Computed values

Crystal & Symmetry & Case & Functional & Remark & Result \\
\hline
MgSnO2 & Pm & Al substituting for Sn (site 2 of 3), 1 in 6 & r²SCAN+D3(BJ) & - & theoretical width of the largest electronic gap close to E$_{F}$ 1.379 eV; theoretical gap between the highest occupied and lowest unoccupied levels 0.166 eV \\
Ti4AgCu & P4/mmm & - & optB88-vdW & doubtful: it includes the strain energy of another functional's geometry & enthalpy of formation -0.09 eV atom⁻¹ \\